First-principles data

With r2SCAN+D3(BJ)-ATM, we obtain for In2AsP (P-4m2) a computed electronic band gap of 0.59 eV.